We ran PBEsol on r²SCAN geometries on Ru impurity in WN (Pm-3m, cubic) (element-rich limits at μi = μi(pure element) or where a vacancy formation energy reaches zero, other compounds neglected) (remark: not checked against measurements; this route is in doubt) and found that its activation energy for interstitial diffusion at equilibrium under W-rich conditions, referenced to the most stable site is 5.27 eV and its activation energy for interstitial diffusion at equilibrium under N-rich conditions, referenced to the most stable site is 6.36 eV. When Au impurity in TaSi2 (P6_222, hexagonal) (element-rich limits at μi = μi(pure element) or where a vacancy formation energy reaches zero, other compounds neglected) is calculated with RPBE on r²SCAN geometries (remark: not checked against measurements), the activation energy for interstitial diffusion at equilibrium under Ta-rich conditions, referenced to the most stable site is 4.91 eV and the activation energy for interstitial diffusion at equilibrium under Si-rich conditions, referenced to the most stable site is 4.24 eV. When dissolved W in Nb4N3 (I4/mmm) (rich limits set by the pure elements or spontaneous vacancies, ignoring other compounds) is calculated with DFT (r2SCAN) (remark: not checked against measurements; this route is in doubt), the activation energy for interstitial diffusion at equilibrium under Nb-rich conditions, referenced to the most stable site is 9.34 eV and the activation energy for interstitial diffusion at equilibrium under N-rich conditions, referenced to the most stable site is 10.97 eV. We ran RPBE on r²SCAN geometries on Ni impurity in WSi2 (I4/mmm, tetragonal) (element-rich limits at μi = μi(pure element) or where a vacancy formation energy reaches zero, other compounds neglected) (remark: not checked against measurements; may not be converged with the cell's size; this route is in doubt) and found that its activation energy for interstitial diffusion at equilibrium under W-rich conditions, referenced to the most stable site is 4.92 eV and its activation energy for interstitial diffusion at equilibrium under Si-rich conditions, referenced to the most stable site is 4.73 eV. When dissolved Ru in CoSi2 (Fm-3m) (rich limits set by the pure elements or spontaneous vacancies, ignoring other compounds) is calculated with DFT (r2SCAN) (remark: not checked against measurements), the activation energy for interstitial diffusion at equilibrium under Co-rich conditions, referenced to the most stable site is 2.60 eV and the activation energy for interstitial diffusion at equilibrium under Si-rich conditions, referenced to the most stable site is 2.71 eV. We ran DFT (r2SCAN) on dissolved Al in TiN (Fm-3m) (rich limits set by the pure elements or spontaneous vacancies, ignoring other compounds) (remark: not checked against measurements) and found that its activation energy for interstitial diffusion at equilibrium under Ti-rich conditions, referenced to the most stable site is 9.32 eV and its activation energy for interstitial diffusion at equilibrium under N-rich conditions, referenced to the most stable site is 11.54 eV. When W impurity in NiSi (Pnma, orthorhombic) (element-rich limits at μi = μi(pure element) or where a vacancy formation energy reaches zero, other compounds neglected) is calculated with RPBE on r²SCAN geometries (remark: not checked against measurements), the activation energy for interstitial diffusion at equilibrium under Ni-rich conditions, referenced to the most stable site is 3.48 eV and the activation energy for interstitial diffusion at equilibrium under Si-rich conditions, referenced to the most stable site is 4.41 eV. When Ru impurity in Hf (P6_3/mmc, hexagonal) is calculated with DFT (r2SCAN) (remark: this method missed its lab check; this route is in doubt), the equilibrium activation energy for diffusion by the interstitial mechanism, relative to its most stable site is 1.64 eV. We ran PBEsol on r²SCAN geometries on Al impurity in NbN (P-6m2, hexagonal) (element-rich limits at μi = μi(pure element) or where a vacancy formation energy reaches zero, other compounds neglected) (remark: not checked against measurements) and found that its activation energy for interstitial diffusion at equilibrium under Nb-rich conditions, referenced to the most stable site is 8.38 eV and its activation energy for interstitial diffusion at equilibrium under N-rich conditions, referenced to the most stable site is 11.04 eV. We ran PBEsol on r²SCAN geometries on dissolved Si in Ta (P42/mnm) (remark: the same calculation in r2SCAN missed its lab check) and found that its equilibrium activation energy for diffusion by the interstitial mechanism, relative to its most stable site is 3.74 eV. We ran PBEsol on r²SCAN geometries on Zn impurity in TiSi2 (Fddd, orthorhombic) (element-rich limits at μi = μi(pure element) or where a vacancy formation energy reaches zero, other compounds neglected) (remark: not checked against measurements) and found that its activation energy for interstitial diffusion at equilibrium under Ti-rich conditions, referenced to the most stable site is 3.08 eV and its activation energy for interstitial diffusion at equilibrium under Si-rich conditions, referenced to the most stable site is 2.07 eV. When Ta impurity in Ti2N (P4_2/mnm, tetragonal) (element-rich limits at μi = μi(pure element) or where a vacancy formation energy reaches zero, other compounds neglected) is calculated with DFT (r2SCAN) (remark: not checked against measurements), the activation energy for interstitial diffusion at equilibrium under Ti-rich conditions, referenced to the most stable site is 6.62 eV and the activation energy for interstitial diffusion at equilibrium under N-rich conditions, referenced to the most stable site is 8.82 eV. We ran RPBE on r²SCAN geometries on Ni impurity in TiC (Fm-3m, cubic) (element-rich limits at μi = μi(pure element) or where a vacancy formation energy reaches zero, other compounds neglected) (remark: not checked against measurements) and found that its activation energy for interstitial diffusion at equilibrium under Ti-rich conditions, referenced to the most stable site is 3.49 eV and its activation energy for interstitial diffusion at equilibrium under C-rich conditions, referenced to the most stable site is 3.47 eV. We ran PBEsol on r²SCAN geometries on Ru impurity in HfN (Fm-3m, cubic) (element-rich limits at μi = μi(pure element) or where a vacancy formation energy reaches zero, other compounds neglected) (remark: not checked against measurements; this route is in doubt) and found that its activation energy for interstitial diffusion at equilibrium under Hf-rich conditions, referenced to the most stable site is 5.56 eV and its activation energy for interstitial diffusion at equilibrium under N-rich conditions, referenced to the most stable site is 7.35 eV. We ran optB86b-vdW on r²SCAN geometries on Ag impurity in Ti5Si3 (P6_3/mcm, hexagonal) (element-rich limits at μi = μi(pure element) or where a vacancy formation energy reaches zero, other compounds neglected) (remark: not checked against measurements) and found that its activation energy for interstitial diffusion at equilibrium under Ti-rich conditions, referenced to the most stable site is 1.77 eV and its activation energy for interstitial diffusion at equilibrium under Si-rich conditions, referenced to the most stable site is 1.98 eV. When Ge impurity in TaC (Fm-3m, cubic) (element-rich limits at μi = μi(pure element) or where a vacancy formation energy reaches zero, other compounds neglected) is calculated with DFT (r2SCAN) (remark: not checked against measurements), the activation energy for interstitial diffusion at equilibrium under Ta-rich conditions, referenced to the most stable site is 8.72 eV and the activation energy for interstitial diffusion at equilibrium under C-rich conditions, referenced to the most stable site is 9.35 eV. When Ag impurity in Ta2C (P-3m1, trigonal) (element-rich limits at μi = μi(pure element) or where a vacancy formation energy reaches zero, other compounds neglected) is calculated with RPBE on r²SCAN geometries (remark: not checked against measurements; a lower, disordered structure isn't counted; this route is in doubt), the activation energy for interstitial diffusion at equilibrium under Ta-rich conditions, referenced to the most stable site is 6.86 eV and the activation energy for interstitial diffusion at equilibrium under C-rich conditions, referenced to the most stable site is 7.85 eV. When Mn impurity in WC (P-6m2, hexagonal) (element-rich limits at μi = μi(pure element) or where a vacancy formation energy reaches zero, other compounds neglected) is calculated with DFT (r2SCAN) (remark: not checked against measurements), the activation energy for interstitial diffusion at equilibrium under W-rich conditions, referenced to the most stable site is 8.43 eV and the activation energy for interstitial diffusion at equilibrium under C-rich conditions, referenced to the most stable site is 8.89 eV. We ran DFT (r2SCAN) on Ni impurity in Ta2N (P-31m, trigonal) (element-rich limits at μi = μi(pure element) or where a vacancy formation energy reaches zero, other compounds neglected) (remark: not checked against measurements) and found that its activation energy for interstitial diffusion at equilibrium under Ta-rich conditions, referenced to the most stable site is 3.07 eV and its activation energy for interstitial diffusion at equilibrium under N-rich conditions, referenced to the most stable site is 4.61 eV. We ran PBEsol on r²SCAN geometries on dissolved Ru in TiB2 (P6/mmm) (rich limits set by the pure elements or spontaneous vacancies, ignoring other compounds) (remark: not checked against measurements; may not be converged with the cell's size; this route is in doubt) and found that its activation energy for interstitial diffusion at equilibrium under Ti-rich conditions, referenced to the most stable site is 7.25 eV and its activation energy for interstitial diffusion at equilibrium under B-rich conditions, referenced to the most stable site is 10.64 eV. When dissolved Mo in Nb2N (P-31m) (rich limits set by the pure elements or spontaneous vacancies, ignoring other compounds) is calculated with DFT (r2SCAN) (remark: not checked against measurements; a lower, disordered structure isn't counted; this route is in doubt), the activation energy for interstitial diffusion at equilibrium under Nb-rich conditions, referenced to the most stable site is 6.88 eV and the activation energy for interstitial diffusion at equilibrium under N-rich conditions, referenced to the most stable site is 8.46 eV. When Ru impurity in ZrN (Fm-3m, cubic) (element-rich limits at μi = μi(pure element) or where a vacancy formation energy reaches zero, other compounds neglected) is calculated with optB86b-vdW on r²SCAN geometries (remark: not checked against measurements), the activation energy for interstitial diffusion at equilibrium under Zr-rich conditions, referenced to the most stable site is 5.13 eV and the activation energy for interstitial diffusion at equilibrium under N-rich conditions, referenced to the most stable site is 6.93 eV. When Au impurity in MoSi2 (I4/mmm, tetragonal) (element-rich limits at μi = μi(pure element) or where a vacancy formation energy reaches zero, other compounds neglected) is calculated with PBEsol on r²SCAN geometries (remark: not checked against measurements; may not be converged with the cell's size; this route is in doubt), the activation energy for interstitial diffusion at equilibrium under Mo-rich conditions, referenced to the most stable site is 5.38 eV and the activation energy for interstitial diffusion at equilibrium under Si-rich conditions, referenced to the most stable site is 5.19 eV. When dissolved Ni in ZrB2 (P6/mmm) (rich limits set by the pure elements or spontaneous vacancies, ignoring other compounds) is calculated with RPBE on r²SCAN geometries (remark: not checked against measurements; may not be converged with the cell's size; this route is in doubt), the activation energy for interstitial diffusion at equilibrium under Zr-rich conditions, referenced to the most stable site is 6.83 eV and the activation energy for interstitial diffusion at equilibrium under B-rich conditions, referenced to the most stable site is 6.00 eV.